DFT results

We ran PBEsol on a freestanding sheet of MoSTe (remark: doubtful) and found that its valence band maximum below the vacuum level is 4.5 eV.
We ran HSE06 on a freestanding sheet of ordered W0.5Mo0.5Se2 (ε_yy = +3.6%, other strain components zero, y in-plane and ⊥ shortest lattice vector) and found that its valence band maximum below the vacuum level is 5.7 eV.
When a sheet of Sb2SeTe2 is calculated with BLYP, the valence band maximum below the vacuum level is 4.7 eV.
We ran HSEsol on a freestanding sheet of Hf2ZrS6 (ε_biax = -0.75% in plane) and found that its valence band maximum below the vacuum level is 6.9 eV.
When a freestanding sheet of BiSb3S6 is calculated with PBE0@PBE (remark: doubtful), the valence band maximum below the vacuum level is 6.7 eV.
When a freestanding sheet of copper tungsten sulfide (uniaxial strain of +2% in the sheet plane, transverse to the shortest primitive vector) is calculated with PW91+U, the valence band maximum below the vacuum level is 6.0 eV.
We ran PBEsol on a freestanding sheet of SnSb2Te4 and found that its valence band maximum below the vacuum level is 4.9 eV.
We ran PBE+D3(BJ)+SOC on a sheet of InS and found that its valence band maximum below the vacuum level is 6.4 eV.
We ran HSE03 on a freestanding sheet of InTaS2Se2 (remark: doubtful) and found that its valence band maximum below the vacuum level is 6.0 eV.
When a freestanding sheet of Bi2Te2Se (ε_biax = +1.5% in plane) is calculated with PBE+D3, the valence band maximum below the vacuum level is 5.4 eV.
When a freestanding sheet of WSSe is calculated with HSE03 (remark: doubtful), the valence band maximum below the vacuum level is 6.1 eV.
When a freestanding sheet of gallium monosulfide (uniaxial strain of -0.8% in the sheet plane, transverse to the shortest primitive vector) is calculated with revPBE+D3(BJ), the valence band maximum below the vacuum level is 6.3 eV.
We ran PBEsol on a freestanding sheet of ScSb3Se3Te3 and found that its valence band maximum below the vacuum level is 5.2 eV.
We ran SCAN on a freestanding sheet of chromic bromide and found that its valence band maximum below the vacuum level is 7.0 eV.
When a freestanding sheet of Cd2AsI is calculated with LDA (remark: doubtful), the valence band maximum below the vacuum level is 4.2 eV.
When a freestanding sheet of MoSSe (ε_biax = +2% in plane) is calculated with optB86b-vdW, the valence band maximum below the vacuum level is 5.8 eV.
We ran PBEsol on a sheet of BiScSTe2 (remark: doubtful) and found that its valence band maximum below the vacuum level is 5.8 eV.
When a freestanding sheet of ordered Sn0.5Si0.5SSe (ε_biax = +1.2% in plane) is calculated with PBEsol+D3(BJ) (remark: doubtful), the valence band maximum below the vacuum level is 5.7 eV.
We ran r²SCAN on a freestanding sheet of CaCdCl4 and found that its valence band maximum below the vacuum level is 8.5 eV.
We ran PBE on a freestanding sheet of ZrSSe (remark: doubtful) and found that its valence band maximum below the vacuum level is 5.9 eV.
When a sheet of SnGeO4 (-1.6% uniaxial strain along a shortest lattice vector) is calculated with HSE06, the valence band maximum below the vacuum level is 9.8 eV.
When a freestanding sheet of W2MoS3Se3 is calculated with PBEsol (remark: doubtful), the valence band maximum below the vacuum level is 5.5 eV.
When a freestanding sheet of ordered W0.5Mo0.5S2 (ε_biax = -0.75% in plane) is calculated with PBE, the valence band maximum below the vacuum level is 5.8 eV.
We ran HSE06@PBE on a freestanding sheet of ordered W0.5Mo0.5O3 (ε_biax = +2.4% in plane) (remark: doubtful) and found that its valence band maximum below the vacuum level is 9.5 eV.
We ran RPBE on a freestanding sheet of SnSeS (ε_biax = +3% in plane) and found that its valence band maximum below the vacuum level is 6.4 eV.
When a freestanding sheet of GeBi2Te4 is calculated with LDA (remark: doubtful), the valence band maximum below the vacuum level is 4.9 eV.
We ran PBEsol on a freestanding sheet of tungsten(IV) sulfide (ε_biax = -1% in plane) and found that its valence band maximum below the vacuum level is 5.6 eV.
We ran PBE on a sheet of BaSn3O4 (on the lattice of PbSn3O4) (remark: doubtful) and found that its valence band maximum below the vacuum level is 3.0 eV.
When a freestanding sheet of In3AlGa2Se6 (ε_biax = +4.8% in plane) is calculated with PW91 (remark: doubtful), the valence band maximum below the vacuum level is 5.6 eV.
When a freestanding sheet of ordered Ge0.5Sn0.5S0.5Se1.5 (in the unit cell of TiSnSSe3) is calculated with PBE (remark: doubtful), the valence band maximum below the vacuum level is 5.6 eV.
We ran HSE06 on a freestanding sheet of ZrSnS4 and found that its valence band maximum below the vacuum level is 7.2 eV.
When a freestanding sheet of molybdic anhydride is calculated with PBE, the valence band maximum below the vacuum level is 8.5 eV.